DFT results

When Cu$_6$Zn$_7$Al$_4$Se$_{16}$ (space group P1) is calculated with r2SCAN, the cell volume per atom is 21.7 A^3/atom. We ran HSE06 on GaAl$_3$O$_6$ (space group Cm) and found that its cell volume per atom is 9.6 A^3/atom.